Simulation summary

an isolated slab with 8 metal-atom layers built from bulk P21/c ZrO2 in the (-101) orientation (added O coverage of 3 per 35 Å² on each face, bound as peroxide) was studied in r2SCAN+rVV10 (remark: not checked against measurements; the k-mesh can miss a band edge), where its mean IE of the two faces equals 7.37 eV, its E_vac − E_CBM averaged over both faces equals 4.15 eV and its theoretical energy gap (counting any surface states) equals 3.2 eV.
Within one-shot HSE06 on r2SCAN+rVV10 orbitals and geometries, a slab model of the orthorhombic Pca21 Hf0.5Zr0.5O2 (111) surface (free-standing, 5 cation layers) (polar axis c, Hf and Zr in alternate planes, at -1.5% biaxial strain, with 1 × (OH⁻ added on the positive face and H⁺ added on the negative face) per 44 Å² cell) (remark: this method missed its lab check; sensitive to the arrangement of H; the k-mesh can miss a band edge) is found to have an ionization energy from the bulk VBM at the positive polar surface of 7.70 eV and a bulk-referenced IP on the negative side of the polarization of 7.29 eV.
a free-standing (111) film of 8 cation layers cut from rhombohedral (R3) HfO2 (indexed on a 5.1 × 5.1 × 5.1 Å cell, bare, faces named by its polarization as cut) was studied in one-shot HSE06 on r2SCAN+rVV10 orbitals and geometries (remark: not checked against measurements; the film left that phase as it relaxed, and what it became depends on the search; the k-mesh can miss a band edge), where its ionization energy (IE) of the surface toward which the polarization points equals 4.34 eV, its IP on the negative side of the polarization equals 8.03 eV, its χ (P⁺ surface) equals 1.71 eV, its electron affinity (EA) on the face with negative polarisation charge equals 5.40 eV and its theoretical energy gap (counting any surface states) equals 2.6 eV.